Calculated properties

Crystal & Symmetry & System & Method & Remark & Result \\
\hline
β-Ga$_2$O$_3$(100) & C2/m & 17.9 Å film & PBEsol & - & surface energy 0.60 J m-2 \\
Al$_3$PSb$_2$ & Cm & tin substitutional on phosphorus, 1 in 5 & PET-MAD-S 1.6 (machine-learned potential) & - & ΔE$_{sub}$ 2.17 eV \\
ordered Si$_{2.5}$Ge$_{0.5}$N$_4$ & Pm & - & r2SCAN & - & unit cell dimension a 7.660 Å; unit-cell edge length b 2.933 Å; c 7.685 Å \\
Sn$_2$AsPCl$_2$ & Pm & - & r²SCAN+D3(BJ) & - & calculated lowest direct bandgap 1.831 eV \\
Li2AgSn & Fm-3m & neutral Sn vacancy, 32-atom cell & PBE & - & electronic density of states near the Fermi level (within about 0.4 eV) 0.338 states/eV per atom \\
Ga2S2Te & I41md & Pb substituting for Ga, 1 in 12 & LDA & - & total spin moment m$_s$ of the cell 0.995 μ_B; highest spin moment of any atom 0.413 μ_B \\
AlInO$_3$(11$\bar{2}$0) & R3m & 6.5 Å film & LDA & - & ionization potential 6.78 eV \\
InSe & R3m & - & PET-OMAD-S+D3(BJ) (machine-learned potential) & - & volume per atom 27.3 Å^3/atom \\
δ′-Ti$_2$N & - & neutral hydrogen at an interstitial site, 30-atom cell, Ti-rich & PBE & - & E$_f$ -0.58 eV \\
ZrSiO$_4$(110) & F$\bar{4}$3m & 11.7 Å film & PW91 & - & electron affinity 4.24 eV \\
SiC & C2 & As substituting for C (site 2 of 3), 1 in 15 & GFN1-xTB (tight binding) & - & electronic density of states near the Fermi level (within about 0.4 eV) 0.105 states/eV per atom \\
AuBiO$_3$(010) & Ama2 & 6.6 Å film & PBEsol & - & electron affinity 4.34 eV \\
In2AlGaO6 & R3 & - & PBE+D4 & doubtful: it includes the strain energy of another functional's geometry & mixing enthalpy with respect to R32 InAlO$_3$ and R32 InGaO$_3$ -1.809 meV per atom \\
ordered Ga$_{0.25}$Al$_{0.75}$As(010) & Cm & 9.9 Å film & SevenNet-l3i5 (machine-learned potential) & - & surface energy 0.59 J m-2 \\
NaZnP & P4/nmm & - & revPBE & - & calculated band gap 1.00 eV \\
HgZnSe2 & P63mc & - & PET-OMAD-S (machine-learned potential) & - & E$_{form}$ -0.41 eV per atom \\